Computed values

Formula; Space group; Case; Method; Remark; Result; observed
trinickel silicide; Pm-3m; (110) biaxial strain, ε = -1%; MS2; -; volume per atom 10.1 Å3/atom; -
CaRuC; P4/nmm; -; HSE; doubtful: it includes the strain energy of another functional's geometry; E_f 0.04 eV/atom; -
FeMg6Ge2; P-62m; -; r²SCAN; -; volume per atom 18.7 Å3/atom; -
Sn2Ge; Fm-3m; -; GGA-PBEsol; -; calculated energy gap 0.00 eV; -
SrVSbO6; P-1; ordered, space group P-1, 67% unlike pairs; revTPSS; doubtful; orientationally averaged effective hole mass (harmonic average) 2.250 m₀; -
lithium gallium nitride; Ia-3; (110) biaxial strain, ε = -2%; HSE; -; calculated energy gap 3.72 eV; unstrained Li3GaN2 (cubic, Ia-3): band gap = 4.15 eV
BaNi4InO7; F-43m; spins parallel; r²SCAN; -; "DOS within ~0.4 eV of E_F 0.529 states/eV per atom; spin polarization near the Fermi level -99.95 %; maximum site-projected spin moment 1.691 Bohr magnetons"; -
RuBi4Cl2; I4/m; -; BEEF-vdW; -; calculated direct gap E_g,dir 0.687 eV; -
Al2Fe3Ge; R-3m; -; PET-OMat-S (machine-learned potential); not the ground state; lowest q = 0 optical phonon frequency ν_opt (minus sign if imaginary) 104.3 1/cm; -
Ni3Cu6Sn2Bi; P3m1; -; SevenNet-l3i5 (machine-learned potential); -; lowest q = 0 optical phonon frequency ν_opt (minus sign if imaginary) 20.96 1/cm; -
silicon tetrachloride; I-43m; 1.5 GPa; r2SCAN0; -; calculated direct gap E_g,dir 8.553 eV; -
BeCdO2; I-42d; -; RS-DDH; -; calculated energy gap 3.29 eV; -
Nb6MnMg; Pm-3; -; r²SCAN; -; "crystallographic density D_x 7.704 g/cm³; ⟨d_NN⟩ 2.581 Å; cell length a 5.158 Å; average distance from the Mg site to its 12 nearest neighbors 2.906 Å"; -
CFN; Imm2; 3 GPa; LDA; -; calculated direct gap E_g,dir 5.748 eV; -
Sr2HgGe; Pm-3m; -; HSE; doubtful: it includes the strain energy of another functional's geometry; E − E(Fm-3m ordering) -26.54 meV atom⁻¹; -
TaMoCo5Ni; P4/mmm; -; MACE-MPA-0 (machine-learned potential); -; E_f -0.14 eV/atom; -
UFeGa; P-62m; +2.4% axial strain along [0001] at fixed cross-section; r²SCAN; doubtful; magnetic moment 0.18 μ_B/atom; -
Fe3Al4; I4/mmm; -; GGA-PBEsol; -; "DOS within ~0.2 eV of E_F 0.391 states/eV per atom; spin polarization near the Fermi level 29.67 %; maximum site-projected spin moment 1.815 Bohr magnetons"; -
Al2Hf2O7; C2/m; -; HSE; -; "calculated direct gap E_g,dir 5.393 eV; orientationally averaged effective hole mass (harmonic average) 1.607 m₀"; -
Pd7Cd; Fm-3m; -; vdW-DF3-opt1; -; volume per atom 15.2 Å3/atom; -
KCrF2Cl2; P4/mmm; -; GGA-PBEsol; not the ground state; E_f -2.07 eV/atom; -
Ga3Al2PSb4; R3m; -; r²SCAN; -; "cell length a 4.263 Å; lattice constant c 52.25 Å; crystallographic density D_x 4.733 g/cm³; ⟨d_NN⟩ 2.570 Å; shortest Al–neighbor distance in the first coordination shell 2.633 Å; d_max from Al to its first coordination shell 2.673 Å"; -
Ti4ZnRh; P4/nmm; 8 GPa; BEEF-vdW; -; calculated energy gap 0.00 eV; -
Ga4B3As7; R3m; -; PET-OMAD-S+D3(BJ) (machine-learned potential); without LO-TO splitting; ω_max(Γ) 635 1/cm; -